| formula | symmetry | case | theory | remark | result |
|---|---|---|---|---|---|
| Ca2ScO3 | Immm | (001) surface, 9.9 Å film | HSE03 | doubtful: it includes the strain energy of another functional's geometry | surface energy 0.5 J/m2 |
| CuAl2-type Ta2Ni | I4/mcm | - | GGA-PBEsol | - | density of states within about 0.2 eV of the Fermi level 0.988 states/eV per atom |
| Sc₅PSe₄ | #87 | - | LDA | doubtful: it includes the strain energy of another functional's geometry | formation energy -1.8 eV/atom |
| intermetallic Ca₃InGa | #63 | - | GGA-PBEsol | - | volume 29 Å³/atom |
| W2MoVTe8 | P3m1 | neutral V-on-W antisite (site 1 of 2), 36-atom cell | r2SCAN+rVV10 | doubtful: the moment doesn't fit the electron count, so bands are partly filled on this k-mesh | net spin moment of the cell 3.625 μB; largest spin moment on one atom 1.230 μB |
| La₂SeF₂Cl₂ | #166 | - | PET-MAD-S 1.6+D3(BJ) (machine-learned potential) | - | bulk modulus 49 GPa |
| (100)-oriented Cs₂PbCl₂At₂ surface | #139 | 5.7 Å slab | PET-MAD-S 1.6 (machine-learned potential) | - | surface energy 0.1 J/m2 |
| Sn2GeTe4 | C2/m | - | optPBE-vdW | - | density of states within about 0.4 eV of the Fermi level 0.468 states/eV per atom |
| In₃GaAl₂As₆ (indium gallium aluminum arsenide) | #8 | neutral Al-on-In antisite (site 1 of 3), supercell size: 36 atoms, reference: pure elements | HSE | doubtful: it includes the strain energy of another functional's geometry | formation energy -0.6 eV |
| TiSnTaS₆ (titanium tin tantalum sulfide) | #8 | neutral missing S atom (next to 1 Ta and 2 Ti), supercell size: 27 atoms, reference: pure elements | HSE06+D3(BJ) | doubtful: it includes the strain energy of another functional's geometry | formation energy 3.0 eV |
| V₂PdAuS₄ (vanadium palladium gold sulfide) | #164 | In incorporated on the vanadium sublattice, substituted fraction x = 1/8 | GGA-PBEsol | - | substitution energy 5.1 eV |
| Cs₂MnCl₆ (cesium manganese chloride) | #225 | (110) slab, 10.7 Å slab | HSE | - | surface energy 0.1 J/m2 |